Within DFT-r2SCAN, SrMgPO4F (C2/c, No. 15) is found to have a density of 3.845 g/cm³, a mean nearest-neighbour distance of 1.734 Å, a lattice parameter a of 6.671 Å, a lattice parameter b of 8.993 Å, a length of lattice vector c of 7.005 Å and a conventional-cell β of 111.8 °.
BeCdSe2 (Pmn2_1, No. 31) was studied in DFT-r2SCAN, where its density equals 5.205 g/cm³, its mean nearest-neighbour distance equals 2.328 Å, its lattice parameter a equals 3.919 Å, its lattice parameter b equals 8.098 Å, its length of lattice vector c equals 5.616 Å and its average nearest-neighbor distance around Cd (CN = 4) equals 2.630 Å.
Within DFT-r2SCAN, NiNbAl2 (P4/mmm, No. 123) is found to have a density of 5.942 g/cm³, a mean nearest-neighbour distance of 2.711 Å, a lattice parameter a of 3.913 Å, a length of lattice vector c of 3.752 Å and an average distance from the Ni site to its 12 nearest neighbors of 2.729 Å.
Within DFT-r2SCAN, ZrCoBi (F-43m, No. 216) ([110] axis strained uniaxially by +2%) is found to have a density of 10.00 g/cm³, a mean nearest-neighbour distance of 2.660 Å, a minimum first-shell distance around Zr of 2.654 Å, a maximum distance from Zr to its first-shell neighbors of 2.717 Å and a mean lateral strain ε_lat of -0.557 %.